Calculated properties

adsorbate-free Mo(110), surface Mo atom (bonded to 10 Mo, and to C and Co of the adsorbate; 0.1 Å above the adsorbate-free surface's top heavy atom; one of 2 alike) beside intact adsorbed CoCp(CO)2, adsorption density 0.89 nm⁻²; r2SCAN on r2SCAN+rVV10 geometries; Bader charge of Mo (ground state): 0.24 e; Bader charge of Mo (with the core hole, counting its charge): -0.21 e